Calculated properties

* zincblende GaN with 8.33% Dy cation substitution, cell and ions relaxed to zero stress, single Ga<sub>44</sub>Dy<sub>4</sub>N<sub>48</sub> SQS cell: r2SCAN+rVV10 (remark: not checked against measurements) energy relative to the wurtzite phase 24.5 meV per formula unit
* bare bixbyite In<sub>2</sub>O<sub>3</sub>(111) surface, reaction InCl3(py)* + pyridine(g) → InCl3(py)2* (py = pyridine) at a top In atom (originally bonded to 5 O), A = 1.78 nm² per surface cell: RPBE//r2SCAN+rVV10 (remark: not checked against measurements; a state may be metastable) reaction energy of the ligand's uptake -0.14 eV
* zinc blende InAs [No. 216], Zn-on-In substitution, charge -1, defect conc. 1E20 cm-3, w/o free-carrier scattering: HSE06 (partly with r2SCAN force constants) + T-matrix and Boltzmann transport (remark: the same calculation in r2SCAN missed its lab check on dopants that give free carriers; the defect's scattering is probably a little low; the change in the bonds probably reaches beyond the atoms calculated) lattice thermal conductivity at 300 K (with only the defect's force-constant change) 25.6 W/(m K)
* InGaZnO<sub>4</sub> in a low-density amorphous state at 5.24 g/cm³, O atom (bonded to 1 In and 2 Zn at 1.94 to 2.06 Å), defect-free quenched configuration #4: r2SCAN with semicore states (remark: such values missed their lab check; a learned potential made the glass) quadrupole coupling C_Q of ¹⁷O 5.27 MHz
* perovskite SrTiO<sub>3</sub> with 2 In substituting for Ti and 1 O vacancy per 4 formula units, Cm symmetry, lowest in energy of the configurations tested, zero-stress cell, axes a<sub>pc</sub> ≤ b<sub>pc</sub> ≤ c<sub>pc</sub>, single domain at constant strain and 0 K: DFT (PBEsol) (remark: the same calculation in r2SCAN+rVV10 missed its lab check; a very soft mode makes the permittivity uncertain along one axis; omits the quantum motion that keeps real SrTiO3 non-polar) mean static permittivity 28.1, static permittivity along a 40.0, static permittivity along b 28.3, static permittivity along c 16.1
* one Ir atom on free-standing monolayer 1H-MoTe2 with one Mo vacancy: r2SCAN+rVV10 (remark: not checked against measurements; leaving the opening costs more) barrier to pass through the sheet from its deepest site 4.78 eV
* gas-phase reaction Y(acac)3 → Y(acac)2 + acac, acac: acetylacetonato: a collision-limit estimate on ωB97M-V//PBE0-D3(BJ) (remark: not checked against measurements; the functionals disagree widely) log10 of an upper bound on the high-pressure rate constant in s⁻¹ (200 °C) -39.7, log10 of an upper bound on the high-pressure rate constant in s⁻¹ (300 °C) -29.1, log10 of an upper bound on the high-pressure rate constant in s⁻¹ (400 °C) -21.7
* α-cristobalite SiO<sub>2</sub>(101) surface with 4.9 single silanol groups per nm², band of the C-C stretch of CH3 bonded to C (mixed with the rock of CH3 bonded to C; bend of CH bonded to two C and Ru; one mode per cell) at the reacting site after the step O-H* + Ru(EtCp)(dmpd) → O-Ru(EtCp)* + Hdmpd (dmpd = 2,4-dimethylpentadienyl), A<sub>cell</sub> = 1.6 nm²: r2SCAN+rVV10 (remark: such values missed their lab check in r2SCAN+rVV10; the product may have lower forms) harmonic wavenumber 985 cm-1, harmonic wavenumber with D in place of H 767 cm-1
* the aqueous cleavage of the Ge-O bond of Ge(OH)3-OGe(OH)3 (a cluster model of GeO2) by H2SO4, 3 further explicit waters, etchant at 1 mol/L, its parts already together, associative path: PBE0-D3(BJ)/SMD//B3LYP-D4 (remark: this method missed its lab check) Gibbs energy barrier at 25 °C (largest rise from the reactants or any minimum reached first) 34.4 kJ/mol, log10 of the Eyring rate per bond in s⁻¹ (25 °C, 1 mol/L of preassociated etchant) 6.8
* Cu_6 cluster on the bare WC(0001) surface with W as the outermost layer, lowest-energy isomer identified, without surface reaction: r2SCAN+rVV10 (remark: this method missed its lab check; a larger cell may hold a lower, longer shape) binding energy per atom against isolated adatoms (positive if bound) 0.21 eV, energy to detach one atom as an isolated adatom 0.26 eV, energy per atom relative to the bulk metal 0.10 eV, binding energy per atom against free atoms (positive if bound) 4.04 eV, energy to split into adsorbed clusters of 4 and 2 atoms 0.60 eV, energy to split into adsorbed clusters of 3 and 3 atoms 0.51 eV
* interstitial O in amorphous In-Ga-Zn oxide (In:Ga:Zn = 5:1:6), at a site where it rests at charge 0 as a peroxide ion, with O bonded to In at 2.20 Å, In at 2.28 Å, In at 2.55 Å, and O bonded to In at 2.23 Å, In at 2.28 Å, Zn at 2.40 Å: HSE06 hybrid DFT (remark: a learned potential made the glass; not checked against measurements, and a related check on crystals missed; one site in one model; includes a lasting rearrangement of the glass) transition level above valence band (0/-2) 1.52 eV
* Cu(111) (clean surface), ordered monolayer of the phosphonic acid C18H39O3P (R-PO(OH)2 → RPO3H* + ½ H2, R = octadecyl), 3.64 molecules/nm², 1 per cell: rev-vdW-DF2 (remark: this kind of calculation missed its lab check) monolayer thickness (from the uncoated surface's top atom to the molecules', not counting H) 17.3 Å